{"formula": "Ru(0001)-(2×2)-O (hcp hollow, 1/4 ML)", "case": "gain peak (mostly the antisymmetric deformation of CH3 bonded to N; the lower in wavenumber of 2 such) in the infrared difference spectrum (after less before, reacting groups only, field normal to the surface, 20 cm-1 line width) of the step Ti(NMe2)4 → Ti(NMe2)3* + NMe2*, 1.0 nm² surface cell", "xc": "r2SCAN+rVV10", "remark": "such values missed their lab check in r2SCAN+rVV10; the product may have lower forms", "harmonic vibrational wavenumber ν̃ [cm⁻¹]": 1472}
{"formula": "cubic BN (F-43m) doped with S on 3.12% of the N sites (2.7×10²¹ cm⁻³)", "case": "periodically repeated neutral dopants, lattice constants fixed at the undoped r2SCAN values, no SOC", "xc": "TASK on r2SCAN geometries", "remark": "not checked against measurements", "ΔEV on doping (host-core aligned) [eV]": 0.029, "spectral weight PKm(k) of the valence band edge state [%]": 98, "percentage contribution of sulfur to the valence band maximum (VBM) [%]": 4.3, "ΔE_CBM (doped minus undoped, host cores aligned) [eV]": -0.293, "band-unfolding weight of the CBM state [%]": 98, "CBM weight on S [%]": 8.1}
{"formula": "the reaction SiH4* + Br* → SiH3* + HBr* on Si-terminated Mo5Si3(110)", "xc": "RPBE//rev-vdW-DF2", "reaction barrier referenced to the separately adsorbed reactants [eV]": 1.65}
{"formula": "reaction CH3OH* → CH3* + OH* on Mo(110) precovered with 1.1 PhMe per nm²", "case": "supercell area of 1.75 nm²", "xc": "harmonic transition-state theory on rev-vdW-DF2", "remark": "this method missed its lab check on clean surfaces' barriers", "log10 of the forward rate constant in s⁻¹ at 200 °C": 4.7, "log10 of the forward rate constant in s⁻¹ at 300 °C": 6.2, "log10 of the forward rate constant in s⁻¹ at 400 °C": 7.3, "log10 of the reverse rate constant in s⁻¹ at 300 °C, per site at unit coverages": -11.1}
{"formula": "wurtzite aluminum nitride", "sg": "P6_3mc, no. 186", "case": "molybdenum-on-aluminum substitution (Mo_Al), charge -1, spin 2, about C1 symmetry, nucleus: N with 3 Al at 1.86 Å and 1 Mo at 2.12 Å, 2.12 Å from the atom with the most spin", "xc": "r2SCAN on HSE06 geometries", "remark": "in a test radical the isotropic part was over 25% off the all-electron value", "¹⁴N Fermi contact hyperfine constant [MHz]": -0.07, "axial part b of the ¹⁴N hyperfine interaction (A∥ = a_iso + 2b) [MHz]": -0.75}
{"formula": "antipolar Pbca-HfO2 with 6.25% of the host cations replaced by strontium and 6.25% by molybdenum", "case": "σ = 0, single SQS configuration, Hf28Sr2Mo2O64", "xc": "r2SCAN+rVV10", "average effective coordination number of Sr": 6.9, "mean bond length around Sr [angstrom]": 2.386, "average effective coordination number of Hf": 6.7, "mean bond length around Hf [angstrom]": 2.132, "average effective coordination number of Mo": 6.4, "mean bond length around Mo [angstrom]": 1.977}
{"formula": "pristine Co(0001)", "case": "ordered monolayer of the thiol C11H25NS (R-SH → RS* + ½ H2, R = 11-aminoundecyl)", "xc": "rev-vdW-DF2", "remark": "this kind of calculation missed its lab check", "optimal packing density among 3.81, 4.76 and 5.44 (lowest energy per molecule) [molecules/nm²]": 3.81}
{"formula": "an O vacancy with added N near the interface of amorphous HfO2 on amorphous SiO2", "case": "5.5 Å into the amorphous HfO2 from interface 1", "xc": "DFT-r2SCAN", "remark": "one site in one model; a lower structure may be missing; the passivant doesn't stay bonded at the defect; includes a wider rearrangement of the stack; an unsure charge correction; not checked against measurements", "binding energy Eb referenced to an isolated N atom, positive for a bound state, for the Fermi level at the valence band maximum of amorphous HfO2 [eV]": 6.12}